O vacancy in amorphous In–Ga–Zn–O with a cation ratio In:Ga:Zn of 1:2:1 (mean over 4 sites with 1 In + 1 Ga + 1 Zn around the O site, Fermi level at the conduction band minimum, against ½O2) was studied in HSE (remark: a learned potential made the glass; not checked against measurements), where its formation energy (charge +2) equals 4.49 eV.

Within ωB97M-V//r2SCAN+rVV10, the reaction N-H* + MoOF4 → N-MoOF3* + HF on AlN(0001) with 0.75 ML NH2 + 0.25 ML NH3 on the surface Al atoms (slab cell with a surface area of 1.00 nm²) (remark: not checked against measurements; other bonds change too; the polar slab has an unscreened field) is found to have a reaction energy (from the separated reactants to the adsorbed products) of -1.45 eV, a reaction energy (from the separated reactants to the separated products) of -0.78 eV and a desorption energy of the gaseous product of 0.67 eV.

Within HSE06 (relaxed in HSE06), the Cl_O defect in a-In-Ga-O (In/Ga = 2/1) (at an O site originally bonded to Ga at 1.85 Å, In at 2.17 Å, In at 2.18 Å, Ga at 2.23 Å, Fermi level at the conduction band minimum, against ½Cl2 and ½O2) (remark: a learned potential made the glass; not checked against measurements; one site in one model) is found to have a formation energy (charge +1) of 2.00 eV and a formation energy (charge -1) of 3.64 eV.

Within harmonic transition-state theory on optB88-vdW//rev-vdW-DF2, dissociation of adsorbed SiHF3 into SiF3* and H* on Si-terminated C54 TiSi2(111) (remark: the same calculation in rev-vdW-DF2 missed its lab check on barriers; DFT didn't follow the whole path) is found to have a log10 of the backward rate constant in s⁻¹ (300 °C, per site at unit coverages) of 5.2 and a log10 of the reaction probability per collision from the gas (300 °C) of -4.6.

Within r²SCAN, an O atom (bonded to 3 In and 1 Zn; 3.89 Å from the defect) at interstitial H (charge -1; as a hydroxyl; nearest metals In at 2.7 Å, In at 2.8 Å, In at 2.9 Å, In at 3.0 Å and Zn at 3.1 Å) in amorphous In-Ga-Zn-O (In:Ga:Zn = 3:1:1) (remark: not checked against measurements; a learned potential made the glass; metals trap two of the electrons, and in HSE06 such forms are almost never as stable as charge +1; includes a lasting rearrangement of the glass; without the cell's charged background, about 0.2 eV higher per unit of positive charge; with the core hole its sign may differ) is found to have an initial-state O 1s binding-energy shift (relative to its element's mean in the defect-free film) of -0.24 eV and an initial-state O 1s binding-energy shift (relative to the same atom without the defect) of -0.03 eV.

Within PBEsol ΔSCF on r2SCAN+rVV10 geometries, an O atom (in C6H18N3O3Zr; bonded to H and O; accepting an H bond from O, donating an H bond to O) of the adsorbed product of the step O-Zr(NMe2)3* + O3 → O-Zr(NMe2)2(NMeCH2-OOOH)* (earlier: Zr(NMe2)4 binds at O-H and loses NMe2 as HNMe2) on ZrO2(-111) (monoclinic, hydroxylated, bridging OH at 4.5 nm⁻²) (surface coverage 0.75 nm⁻²) (remark: not checked against measurements; the product may have lower forms; less sure, as electrons probably drifted into a level that the hole pulls down) is found to have a core-level O 1s binding-energy shift (relative to O bonded to O in gaseous O3) of -3.06 eV.

wurtzite-structure GaN containing 12.5 at.% lithium and 25 at.% titanium relative to total cations (unstressed single-domain crystal, disorder represented by a single Ga30Ti12Li6N48 quasirandom cell) was studied in DFT-LDA (remark: the same calculation in r2SCAN+rVV10 missed its lab check), where its piezoelectric constant d31 equals -3.9 pm/V and its piezoelectric constant d15 equals -2.3 pm/V.

Within HISS, a peroxide-type STH defect (q = +2) in a-InGaZnO (In/Ga/Zn = 1/1/4) (on atoms within a few Å of an O site at the VBM, initial O–Zn bond lengths 1.87, 1.94 and 1.96 Å, EF at the CBM, relative to the pristine film) (remark: a learned potential made the glass; not checked against measurements, and a related check on crystals missed; one site in one model) is found to have a formation energy (charge +2) of 3.39 eV.

Within r2SCAN+rVV10//rev-vdW-DF2, the reaction Al(C2H5)I2* → Al(C2H5)I* + I* on Al-terminated Al3Ti(110) (remark: the same calculation in rev-vdW-DF2 missed its lab check) is found to have an activation barrier from the adsorbed reactant of 0.03 eV and an energy of the transition state relative to the gas-phase reactant of -2.12 eV.

An O atom (bonded to 1 In, 1 Ga and 2 Zn; 2.97 Å from the defect) at an O vacancy holding one H (charge +1; as H on metal; the missing O was bonded to 1 Ga and 2 Zn; nearest metals Ga at 1.9 Å, Zn at 2.0 Å, Zn at 2.8 Å, Zn at 3.0 Å and Zn at 3.3 Å) in amorphous In-Ga-Zn oxide (In:Ga:Zn = 2:1:1) was studied in r²SCAN (remark: such values missed their lab check; a learned potential made the glass; the sign means little, as η is near 1), where its quadrupole coupling C_Q of ¹⁷O equals 2.63 MHz and its field-gradient asymmetry η equals 0.96.

the aqueous ligand substitution [SnF5(H2O)]⁻ + F⁻ → [SnF6]²⁻ + H2O was studied in ωB97M-V/SMD//B3LYP-D4 with 12 explicit outer waters (remark: this method missed its lab check; the method's mean absolute error on like measurements is 1.8 log units), where its log10 of the binding constant at 25 °C equals 0.8 and its standard Gibbs energy of reaction at 25 °C equals -4.8 kJ/mol.

a two-atom system of uncharged Xe and La in free space (most stable electronic state found within the spin-unrestricted approach) was studied in scalar-relativistic PBE0 (remark: unlike r2SCAN's), where its net number of unpaired spins (0.9 Å apart) equals 1, its net number of unpaired spins (1.4 Å apart) equals 1, its net number of unpaired spins (3 Å apart) equals 1, its net number of unpaired spins (3.25 Å apart) equals 1, its net number of unpaired spins (3.5 Å apart) equals 1 and its net number of unpaired spins (3.75 Å apart) equals 1.

Within PBE0-D3(BJ)/SMD//B3LYP-D4, aqueous-phase silicon–nitrogen bond hydrolysis assisted by HF in silicon nitride modeled as the SiF3-NHSiH3 cluster (3 added explicit waters, c(etchant) = 1 mol/L, along the associative path) (remark: this method missed its lab check; in ωB97M-V/SMD it lies below a neighboring minimum, so is no barrier from that side; the vibrations don't confirm a saddle) is found to have a Gibbs energy of the first transition state relative to the separated reactants (Si-O forms, 25 °C) of 30.1 kJ/mol.

Interstitial Cr (Cr(i)) in tetragonal rutile SnO2 was studied in DD-RSH-CAM (remark: this charge state isn't settled), where its distance from the Cr atom to its nearest neighbour, O (charge +6) equals 1.78 Å and its distance from the Cr atom to its nearest neighbour, O (charge +3) equals 1.88 Å.

An O atom (bonded to 2 Ga and 1 Zn at 1.85 to 2.00 Å) in amorphous InGaZnO4 with a low mass density of 4.75 g cm⁻³ (sample 6, generated by quenching, no defect introduced) was studied in r²SCAN (remark: such values missed their lab check; a learned potential made the glass), where its quadrupole coupling C_Q of ¹⁷O equals 4.80 MHz and its field-gradient asymmetry η equals 0.66.

Within rev-vdW-DF2//r2SCAN+rVV10, the reaction H* + H* → H2(g) (recombinative desorption) at neighbouring atoms of two dimers in one row (Si-H and Si-H) on otherwise clean silicon (001)-2×1 surface with one gallium atom just beneath the site (lateral cell area of 2.36 nm²) (remark: not checked against measurements; a bare dimer is flat rather than buckled in some state; other bonds change too) is found to have a reaction energy (to the separated products) of 1.52 eV.

Within LAK ΔSCF on r2SCAN geometries, a random atom in amorphous In-Ga-Zn-O (In:Ga:Zn = 5:1:3) (defectless) (remark: not checked against measurements; a learned potential made the glass) is found to have a core-level O 1s binding-energy shift (relative to its element's mean in the defect-free film, mean over the 3 sites where it's bonded to 2 In and 1 Ga) of 0.06 eV, a core-level O 1s binding-energy shift (relative to its element's mean in the defect-free film, mean over the 3 sites where it's bonded to 2 In, 1 Ga and 1 Zn) of 0.30 eV, a core-level O 1s binding-energy shift (relative to its element's mean in the defect-free film, mean over the 3 sites where it's bonded to 2 In and 1 Zn) of -0.63 eV, a core-level O 1s binding-energy shift (relative to its element's mean in the defect-free film, mean over the 7 sites where it's bonded to 2 In and 2 Zn) of 0.11 eV, a core-level O 1s binding-energy shift (relative to its element's mean in the defect-free film, mean over the 4 sites where it's bonded to 3 In) of -0.48 eV and a core-level O 1s binding-energy shift (relative to its element's mean in the defect-free film, mean over the 5 sites where it's bonded to 3 In and 1 Zn) of -0.03 eV.

One impact of a neutral 5 eV F atom on HfO2(-111) (monoclinic, fluorinated, 18.3 F/nm²) (incident along the normal, on a line that passes 1.14 Å from F 1.0 Å above the top and 1.30 Å from Hf 0.5 Å below the top, slab at 0 K, at the moment of the greatest force on the projectile) was studied in PBEsol on r2SCAN geometries (remark: not checked against measurements; one trajectory, not a mean), where its potential energy (relative to the slab at rest and the projectile far away) equals 0.80 eV.

Within HSE, C interstitial impurity inside a free-standing trigonal-prismatic (2H) MoSe2 monolayer (remark: the defect holds the carrier little better than the perfect sheet does; the same atoms are lower as another defect; such values missed their lab check) is found to have a transition level above valence band (0/-1) of 2.18 eV, a transition level below conduction band (0/-1) of -0.21 eV and a transition level relative to the vacuum level (0/-1) of -3.54 eV.

An O self-interstitial (O(i)) in bixbyite In2O3 (charge +2, C1 symmetry, local vibrational mode: the highest of 2) was studied in PBEsol at r2SCAN's lattice (remark: its lab check passed, but had no case like this), where its harmonic wavenumber equals 886 cm-1.

the aqueous cleavage of the Al-O bond of Al(OH)2(H2O)-OSi(OH)3 (a cluster model of a silicate of Al) by HO2⁻ (keeping its O-O bond) (3 extra explicit H2O, [etchant] = 1 M, incoming ligand coordinates to the metal first) was studied in ωB97M-V/SMD//B3LYP-D4 (remark: this method missed its lab check; includes the metal's uptake of water; the metal may hold too few waters; forms with a further bridge, which can be much lower, were left out), where its electronic energy of the product complex relative to the separated reactants equals -114.2 kJ/mol.

Within transition-state theory on r2SCAN+rVV10, butanethiol adsorbed on OH-functionalized 4H-SiC(0001) with one group on each top-layer Si atom (slab cell with a surface area of 0.98 nm²) (remark: not checked against measurements; on the hexagonally stacked one of this polytype's two terraces) is found to have a log10 of the rate constant of molecular desorption in s⁻¹ (150 °C) of 12.1.

AlMe3 adsorbed on α-cristobalite SiO2(101) with 4.9 F per nm² (molecular adsorption, coverage 0.61 nm⁻²) was studied in r2SCAN+rVV10, where its shortest bond from adsorbate Al to surface F equals 2.23 Å and its largest change in Al-C bond length on adsorption equals 0.014 Å.

The reaction Br(g) → Br(surface) on initially bare Al(110), after adsorbing 17.8 Br per nm² (0.90 nm² cell) was studied in rev-vdW-DF2//r2SCAN+rVV10 (remark: r2SCAN+rVV10 missed its lab check; a rebuilt layer, which a real surface needn't reach), where its mean reaction energy (from zero up to this coverage) equals -2.91 eV.

the 180° domain wall on (10-10) in wurtzite InN (the zigzag inversion boundary IDB*, at +4% biaxial strain across the polar axis) was studied in r2SCAN+rVV10 (remark: this method missed its lab check; one structure has almost no gap), where its expansion across the wall equals 6 pm.

Within r²SCAN, a Si vacancy (VSi) in ScSi (Cmcm) (remark: not checked against measurements; a lower path may exist) is found to have a migration volume (along a) of 15.9 Å³, a Vineyard attempt frequency (along a) of 19 THz and a magnitude of the saddle's imaginary frequency (along a) of 3.0 THz.

Within r2SCAN ΔSCF on r2SCAN+rVV10 geometries, a Si atom (in C6H18N3Si; bonded to 3 N, and to 2 Rh of the surface) of reacted SiH(NMe2)3 (split into C6H18N3Si (on Rh) and H (on Rh)) on clean Rh(111) (surface coverage 1.01 nm⁻²) (remark: not checked against measurements; other products may be lower) is found to have a core-level Si 2p3/2 binding-energy shift (relative to Si bonded to H and 3 N in gaseous SiH(NMe2)3, after adding the adsorbate-free surface's work function) of -0.25 eV, an initial-state part of the Si 2p3/2 shift (relative to Si bonded to H and 3 N in gaseous SiH(NMe2)3, after adding the adsorbate-free surface's work function) of 2.37 eV and a final-state (screening) part of the Si 2p3/2 shift (relative to Si bonded to H and 3 N in gaseous SiH(NMe2)3, after adding the adsorbate-free surface's work function) of -2.62 eV.

Within transition-state theory on ωB97M-V//r2SCAN+rVV10, the reaction [C6H4N3]* + HfCl4 → Cl* + [C6H4N3]HfCl3 at a full inhibitor layer of benzotriazole (bound by benzotriazole + NH2* → C6H4N3* + NH3; 3.4 per nm²), less one molecule per cell, on amorphous Si3N4 with 4.3×10¹⁴ cm⁻² NH2 and 4.3×10¹⁴ cm⁻² NH (lateral cell area 1.16 nm², under 10 Pa of gas) (remark: not checked against measurements; an unconfirmed saddle; its edge-sharing tetrahedra may be unusually reactive; one patch of a glass that a learned potential made; the slab has a lower form; with estimated vibrations) is found to have a log10 of the net rate per site in s⁻¹, ignoring competing reactions (150 °C) of -1.6, a log10 of the net rate per site in s⁻¹, ignoring competing reactions (250 °C) of 2.5 and a log10 of the net rate per site in s⁻¹, ignoring competing reactions (350 °C) of 3.4.

Within RPBE-D3//r2SCAN+rVV10, tricarbonyl(1,3-cyclohexadiene)ruthenium adsorbed on bare Cu2O(111) (molecular adsorption, coverage 0.81 nm⁻²) (remark: not checked against measurements; a bond of the surface opens) is found to have an adsorption energy (negative if bound) of -1.55 eV.

Fe migration by the vacancy mechanism in NiAl (Pm-3m) (on Al's site, paired with a vacancy of Al) was studied in optB86b-vdW on r2SCAN geometries (remark: not checked against measurements), where its solute-vacancy binding energy (positive if they attract) equals 0.01 eV.

Within GGA-PBEsol, the band of the Al-O stretch of OH bonded to two Al (mixed with the motion of the slab's own bonds; 3 modes per cell) at the reacting site after the step O-H* + HfCl4 → O-HfCl3* + HCl on hydroxylated α-Al2O3(0001) surface with 15.3 bridging OH groups per nm² (A_cell = 1.4 nm²) (remark: not checked against measurements; the product may have lower forms; less sure, as it couples to atoms that were held) is found to have an infrared intensity (per cell, field normal to the surface) of 7.6 km/mol.

Within HSE06-D3//r2SCAN+rVV10, AlMe3 adsorbed on Si0.5Ge0.5(100), with OH on each dimer's Si and H on its Ge, on alternate sides of the row (coverage 0.82 per nm², intact) (remark: not checked against measurements; one random arrangement of the alloy; at best metastable, as a reacted form is lower in r2SCAN+rVV10) is found to have an adsorption energy (against half a free Al2Me6 molecule) of -0.92 eV.